Computed values

DFT (PBEsol) gives the Al adatom on Al/Cu-terminated θ-CuAl2(101) (top atoms shifted to the lowest form found in the cut's own cell) (remark: the same calculation in r2SCAN missed its lab check on pure metals' adatoms; this form of the face wouldn't be stable in equilibrium; the path runs obliquely to this direction) a migration energy Em for motion along [-1-11] of 0.62 eV, an Ea of diffusion ∥ [-1-11], formation energy included, stoichiometric crystal at 300 °C of 1.20 eV, a migration barrier across [-1-11] of 0.62 eV and a total activation energy of diffusion (E_form + E_mig), direction perpendicular to [-1-11], stoichiometric crystal at 300 °C of 1.20 eV.
DFT (PBEsol) gives V_Nb-mediated Cu_Nb diffusion in Nb (path: the lowest for long-range travel) (remark: an unconfirmed saddle) a barrier height for migration of 0.93 eV.
RPBE gives the W adatom on the bcc W(211) surface (larger 165-site slab cell, bulk-terminated surface) (remark: the same calculation in r2SCAN missed its lab check) a migration energy Em for motion along [-111] of 0.83 eV and a migration barrier across [-111] of 1.75 eV.
RPBE on r²SCAN geometries predicts that Cu migration by the interstitial mechanism in WSi2 in I4/mmm (remark: not checked against measurements) has a migration barrier within the (001) plane of 2.94 eV and an upper limit on the migration energy for diffusion in all three dimensions of 3.66 eV.
r2SCAN meta-GGA predicts that diffusion of the interstitial H along the Σ5 (310)[001] symmetric tilt grain boundary in CsCl-type IrAl (remark: not checked against measurements) has a ΔEm ([001]) of 0.39 eV, a ΔEm ([1-30]) of 1.10 eV, a lowest-direction migration energy relative to bulk of -0.18 eV and a migration barrier in the easiest direction minus the bulk's, plus the segregation energy of -1.79 eV.
RPBE on r²SCAN geometries predicts that cobalt diffusion by exchange with a vacancy in Ti in P63/mmc, hexagonal (on the Ti sublattice, in a pair with one Ti vacancy) (remark: not checked against measurements; a lower path may be missing) has a migration barrier within the (001) plane of 0.70 eV, an upper limit on the migration energy for diffusion in all three dimensions of 0.71 eV and an E_saddle,max (solute hops) − E_min (solute–vacancy pair) of 0.70 eV.
DFT (PBEsol) gives the Ca atom adsorbed on Ca/Si-terminated CaSi2(10-11) (R-3m phase) (without reconstruction, thermodynamically most stable termination) (remark: the same calculation in r2SCAN missed its lab check on pure metals' adatoms; a lower path may exist; uses lower magnetic states in which it wasn't relaxed; this ideal face wouldn't be stable in equilibrium) a migration barrier across [010] of 2.36 eV and a total activation energy of diffusion (E_form + E_mig), direction perpendicular to [010], stoichiometric crystal at 300 °C of 3.05 eV.
DFT (PBEsol) predicts that the Ti adatom on Si-terminated FeB-type TiSi(100) (ideal cut, lowest-energy termination) (remark: the same calculation in r2SCAN missed its lab check on pure metals' adatoms; uses lower magnetic states in which it wasn't relaxed; this ideal face wouldn't be stable in equilibrium) has a migration energy Em for motion along [010] of 1.40 eV.